## AgSb$_5$ (Cmmm, No. 65)
r2SCAN+rVV10 results
absorptive part of the interband relative permittivity at 3 eV: 6.1
absorptive part of the interband relative permittivity at 5 eV: 2.8

## V3CP (Cmcm)
r²SCAN results
absorptive part of the interband relative permittivity at 0.5 eV: 78
absorptive part of the interband relative permittivity at 0.75 eV: 58
absorptive part of the interband relative permittivity at 1 eV: 45
absorptive part of the interband relative permittivity at 1.25 eV: 34
absorptive part of the interband relative permittivity at 1.5 eV: 29
absorptive part of the interband relative permittivity at 2 eV: 24

## Ti$_2$TaSi$_2$ (P4/mbm, No. 127)
r²SCAN results
absorptive part of the interband relative permittivity at 3 eV: 16
absorptive part of the interband relative permittivity at 5 eV: 8.7

## Sc$_2$MgPd$_4$Sn (R$\bar{3}$m, No. 166)
r²SCAN results
absorptive part of the interband relative permittivity at 3 eV: 9.5
absorptive part of the interband relative permittivity at 5 eV: 11

## Ca$_2$GaBiP (P2$_1$/m, No. 11)
r2SCAN+rVV10 results
absorptive part of the interband relative permittivity at 0.5 eV: 3.2
absorptive part of the interband relative permittivity at 0.75 eV: 2.9
absorptive part of the interband relative permittivity at 1 eV: 4.4
absorptive part of the interband relative permittivity at 1.25 eV: 6.2
absorptive part of the interband relative permittivity at 1.5 eV: 9.3
absorptive part of the interband relative permittivity at 2 eV: 10

## LiBaTl$_4$ (Cmcm, No. 63)
r²SCAN results
absorptive part of the interband relative permittivity at 0.5 eV: 108
absorptive part of the interband relative permittivity at 0.75 eV: 76
absorptive part of the interband relative permittivity at 1 eV: 52
absorptive part of the interband relative permittivity at 1.25 eV: 33
absorptive part of the interband relative permittivity at 1.5 eV: 26
absorptive part of the interband relative permittivity at 2 eV: 14

## BaHfCuAs3 (Cmcm)
r²SCAN results
absorptive part of the interband relative permittivity at 0.5 eV: 4.9
absorptive part of the interband relative permittivity at 0.75 eV: 7.4
absorptive part of the interband relative permittivity at 1 eV: 9.5
absorptive part of the interband relative permittivity at 1.25 eV: 17
absorptive part of the interband relative permittivity at 1.5 eV: 19
absorptive part of the interband relative permittivity at 2 eV: 8.6

## Ti$_3$TaRh (C2/m, No. 12)
r²SCAN results
absorptive part of the interband relative permittivity at 3 eV: 17
absorptive part of the interband relative permittivity at 5 eV: 10

## La$_2$Pd$_6$Si (R$\bar{3}$m, No. 166)
r²SCAN results
absorptive part of the interband relative permittivity at 3 eV: 14
absorptive part of the interband relative permittivity at 5 eV: 9.3

## Li$_2$AgIn$_8$ (P4/mmm, No. 123)
r²SCAN results
absorptive part of the interband relative permittivity at 0.5 eV: 129
absorptive part of the interband relative permittivity at 0.75 eV: 71
absorptive part of the interband relative permittivity at 1 eV: 57
absorptive part of the interband relative permittivity at 1.25 eV: 48
absorptive part of the interband relative permittivity at 1.5 eV: 36
absorptive part of the interband relative permittivity at 2 eV: 17

## Sr$_2$La$_4$Sb$_3$N$_2$ (I4/mmm, No. 139)
r2SCAN+rVV10 results
absorptive part of the interband relative permittivity at 0.5 eV: 5.1
absorptive part of the interband relative permittivity at 0.75 eV: 1.6
absorptive part of the interband relative permittivity at 1 eV: 0.45
absorptive part of the interband relative permittivity at 1.25 eV: 2.9
absorptive part of the interband relative permittivity at 1.5 eV: 6.6
absorptive part of the interband relative permittivity at 2 eV: 5.1

## Pt$_6$CuIn (P4/mmm, No. 123)
r²SCAN results
absorptive part of the interband relative permittivity at 0.5 eV: 73
absorptive part of the interband relative permittivity at 0.75 eV: 58
absorptive part of the interband relative permittivity at 1 eV: 43
absorptive part of the interband relative permittivity at 1.25 eV: 35
absorptive part of the interband relative permittivity at 1.5 eV: 28
absorptive part of the interband relative permittivity at 2 eV: 22

## SrAuGa (Imm2)
r²SCAN results
absorptive part of the interband relative permittivity at 3 eV: 7.1
absorptive part of the interband relative permittivity at 5 eV: 5.3

## NpNi$_2$Ge$_2$ (I4/mmm, No. 139)
r²SCAN results
absorptive part of the interband relative permittivity at 0.5 eV: 74
absorptive part of the interband relative permittivity at 0.75 eV: 33
absorptive part of the interband relative permittivity at 1 eV: 21
absorptive part of the interband relative permittivity at 1.25 eV: 16
absorptive part of the interband relative permittivity at 1.5 eV: 14
absorptive part of the interband relative permittivity at 2 eV: 12

## Sc$_5$CO$_5$ (C2/m, No. 12)
r²SCAN results
absorptive part of the interband relative permittivity at 0.5 eV: 2.4
absorptive part of the interband relative permittivity at 0.75 eV: 0.67
absorptive part of the interband relative permittivity at 1 eV: 0.46
absorptive part of the interband relative permittivity at 1.25 eV: 2.3
absorptive part of the interband relative permittivity at 1.5 eV: 1.2
absorptive part of the interband relative permittivity at 2 eV: 0.95

## Y$_2$VCoSi$_2$C (Cm, No. 8)
r²SCAN results
absorptive part of the interband relative permittivity at 0.5 eV: 43
absorptive part of the interband relative permittivity at 0.75 eV: 26
absorptive part of the interband relative permittivity at 1 eV: 31
absorptive part of the interband relative permittivity at 1.25 eV: 21
absorptive part of the interband relative permittivity at 1.5 eV: 24
absorptive part of the interband relative permittivity at 2 eV: 16

## SrCaMg$_6$ (Amm2, No. 38)
r²SCAN results
absorptive part of the interband relative permittivity at 3 eV: 3.6
absorptive part of the interband relative permittivity at 5 eV: 2.0

## AgSnTe$_3$ (C2/m, No. 12)
r2SCAN+rVV10 results
absorptive part of the interband relative permittivity at 0.5 eV: 34
absorptive part of the interband relative permittivity at 0.75 eV: 27
absorptive part of the interband relative permittivity at 1 eV: 20
absorptive part of the interband relative permittivity at 1.25 eV: 17
absorptive part of the interband relative permittivity at 1.5 eV: 18
absorptive part of the interband relative permittivity at 2 eV: 14

## TiTaSnC (P-6m2)
r²SCAN results
absorptive part of the interband relative permittivity at 0.5 eV: 49
absorptive part of the interband relative permittivity at 0.75 eV: 48
absorptive part of the interband relative permittivity at 1 eV: 38
absorptive part of the interband relative permittivity at 1.25 eV: 21
absorptive part of the interband relative permittivity at 1.5 eV: 17
absorptive part of the interband relative permittivity at 2 eV: 14

## CaZnSi (P63/mmc)
r²SCAN results
absorptive part of the interband relative permittivity at 3 eV: 9.2
absorptive part of the interband relative permittivity at 5 eV: 7.8

## La3RuAl3Sn2 (P-62m)
r²SCAN results
absorptive part of the interband relative permittivity at 3 eV: 20
absorptive part of the interband relative permittivity at 5 eV: 8.6

## CaBi$_5$ (Cmmm, No. 65)
r2SCAN+rVV10 results
absorptive part of the interband relative permittivity at 3 eV: 11
absorptive part of the interband relative permittivity at 5 eV: 4.0

## Ti$_2$Sn$_3$ (Cmce, No. 64)
r²SCAN results
absorptive part of the interband relative permittivity at 0.5 eV: 54
absorptive part of the interband relative permittivity at 0.75 eV: 49
absorptive part of the interband relative permittivity at 1 eV: 43
absorptive part of the interband relative permittivity at 1.25 eV: 37
absorptive part of the interband relative permittivity at 1.5 eV: 32
absorptive part of the interband relative permittivity at 2 eV: 23

## NiPSe4 (C2/m)
r2SCAN+rVV10 results
absorptive part of the interband relative permittivity at 0.5 eV: 22
absorptive part of the interband relative permittivity at 0.75 eV: 15
absorptive part of the interband relative permittivity at 1 eV: 12
absorptive part of the interband relative permittivity at 1.25 eV: 14
absorptive part of the interband relative permittivity at 1.5 eV: 15
absorptive part of the interband relative permittivity at 2 eV: 12